Simulation summary

cubic iridium [Fm-3m], freestanding 1.35-nm-thick (100)-oriented thin film, 7-atomic-layer film with current flowing along [001] at 300 K by RPBE on rescaled r2SCAN geometries (remark: not checked against measurements) → Sharvin conductance per unit width 30.2 G₀/nm, conductance per unit cross-section in the ballistic limit 1.72 ×10¹⁵ S/m², ballistic conductance per unit area relative to bulk 0.855, σ/σ_bulk (same constant τ) 0.677
cubic rhodium [Fm-3m], freestanding 0.76-nm-thick (100)-oriented thin film, slab of 4 atomic layers, ordered Cl adlayer (6.9 atoms/nm²) on the top surface, 300 K, transport along [001] by RPBE on rescaled r2SCAN geometries (remark: not checked against measurements) → ballistic conductance per width G/W at -0.2 eV relative to the Fermi level 16.9 G₀/nm, ballistic conductance per width G/W at -0.1 eV relative to the Fermi level 16.0 G₀/nm, ballistic conductance per width G/W at +0.1 eV relative to the Fermi level 13.3 G₀/nm, ballistic conductance per width G/W at +0.2 eV relative to the Fermi level 13.2 G₀/nm